DFT results

At the r²SCAN level, Li3Pd (I4/mmm) (on the lattice of Li3In) shows a calculated band gap of 0.00 eV. At the PBEsol level, CrFePtPd (Pmm2) (+3.38% shear strain between [001] and [010]) shows a calculated band gap of 0.00 eV. According to LDA, In4GaAl2P7 (No. 160) (+3% axial strain along [11-20] at fixed cross-section) has a calculated band gap of 0.34 eV. At the PBE0 level, InI (No. 63) shows a calculated band gap of 2.38 eV. According to rev-vdW-DF2, WMoSeSTe2 (P3m1) (+4.5% biaxial strain in the (0001) plane, other dimensions held) has a calculated band gap of 0.00 eV. At the HSE06 level, Pb4S2SeTe (No. 10) shows a calculated band gap of 0.57 eV. According to AM05, SrPdO2 (No. 123) (under biaxial strain of +2% in the (100) plane, other dimensions fixed) has a calculated band gap of 0.00 eV. According to PBEsol, TaSbO5 (No. 10) (+2.4% isotropic strain within the (001) plane) has a calculated band gap of 0.38 eV. At the LDA level, Ca2Bi2Se5 (No. 164) (with the lattice vectors of Pb2Bi2Se5) shows a calculated band gap of 0.67 eV. In the lab, S (native sulfur, Fddd) shows a band gap of 2.6 eV (approximate). According to HSE06, S (P3221) has a calculated band gap of 2.77 eV. According to HSE06, InGa2AlAs4 (No. 8) has a calculated band gap of 1.54 eV. According to r²SCAN+D3(BJ), In2NAs (No. 25) has a calculated band gap of 0.00 eV.